DFT results

Fe2CoPt (space group I4/mmm, tetragonal) by EAM (force field) -> softest optical mode frequency at q = 0 (negative if unstable) 130.3 cm⁻¹
RhCu5 (space group P2/m) by DFT-r2SCAN -> softest optical mode frequency at q = 0 (negative if unstable) 84.50 cm⁻¹